Simulation summary

compound, case, functional, remark, "log10 k_r (reverse reaction, k_r in s⁻¹) at 250 °C"
amine-functionalized monoclinic HfO2(001) bearing 3.8 bridging NH2 and 3.8 bridging OH groups per square nanometer, "reaction N-H* + RuO4 → N-RuO3(OH)* (with one of the surface's N pulled off it and onto the Ru in the product's settled form), 1.06 nm² cell, gas at 10 Pa", transition-state theory on optB88-vdW//r2SCAN+rVV10, r2SCAN+rVV10 missed its lab check on sticking probabilities; the slab has a lower form, -1.2